DFT results

Cr3Pd [#223]; r2SCAN+rVV10; E_form: 0.47 eV atom⁻¹
SnHg4SeTe4 [Imm2]; PET-OMat-S (machine-learned potential); E_form: -0.16 eV atom⁻¹
Ca3GeO5 [#215]; PBEsol; E_form: -2.65 eV atom⁻¹
Cr3B2 [#127]; PBEsol; E_form: -0.48 eV atom⁻¹
La2NiLiSn4 [#38]; r2SCAN; E_form: -0.71 eV atom⁻¹
KOsO3 [Pm-3m]; RPA@r2SCAN; E_form: -1.31 eV atom⁻¹
Pt5Zn [#123]; HSE06; E_form: -0.25 eV atom⁻¹
CuCoSnS4 [#74]; r2SCAN; E_form: -0.52 eV atom⁻¹
CsInCdCl6 [#149]; HSE06; E_form: -1.46 eV atom⁻¹
K2SnI6 [#225]; SCAN (remark: doubtful: it includes the strain energy of another functional's geometry); E_form: -1.08 eV atom⁻¹
ordered PtS0.2Se1.6Te0.2 [#156]; LDA (remark: doubtful: it includes the strain energy of another functional's geometry); E_form: -0.40 eV atom⁻¹
AgHgPS4 [#82]; r2SCAN; E_form: -0.28 eV atom⁻¹